DFT results

transition-state theory on rev-vdW-DF2//r2SCAN+rVV10 gives the reaction Hf(OtBu)4 → Hf(OtBu)3* + OtBu* (Hf(OtBu)4 = tetrakis(tert-butoxo)hafnium) at a full inhibitor layer of ethanol (bound by EtOH → C2H5O* + ½ H2; 5.7 per nm²) on clean Ru(0001) (1.57 nm² slab cell, gas phase at 10 Pa) (remark: not checked against measurements; from a constrained structure, not a true saddle; the final products' energy is unknown; the inhibitors move aside, over an unknown barrier; with estimated vibrations) a base-10 logarithm of the per-site net rate in s⁻¹ at 150 °C, assuming no competing reactions of -43.9, a base-10 logarithm of the per-site net rate in s⁻¹ at 250 °C, assuming no competing reactions of -36.5 and a base-10 logarithm of the per-site net rate in s⁻¹ at 350 °C, assuming no competing reactions of -31.5. LAK on r2SCAN geometries predicts that a Zn atom (bonded to 3 O; to 4 O without the defect; 1.87 Å from the defect) at an O vacancy (charge 0; the missing O was bonded to 1 Ga and 2 Zn; nearest metals Ga at 1.5 Å, Zn at 1.7 Å, Zn at 1.9 Å, Ga at 2.7 Å and Ga at 2.7 Å) in amorphous InGaZnO4 generated with a cooling rate of 270 K/ps (remark: such values missed their lab check; a learned potential made the glass; includes a lasting rearrangement of the glass) has a ⁶⁷Zn NMR quadrupolar coupling parameter C_Q of 27.9 MHz.